## a CuInP2S6-type monolayer of AgBiP2S6, in a form with no polar shift, on the polar form's lattice
r2SCAN results
remark: not checked against measurements; it has no polar well
total energy referenced to the polar configuration: -0.02 meV per 10-atom cell